Fe2CH4S3 in Cmcm, orthorhombic; r2SCAN+rVV10; largest atomic magnetic moment 2.98 Bohr magnetons; μ_0M_s 0.00 T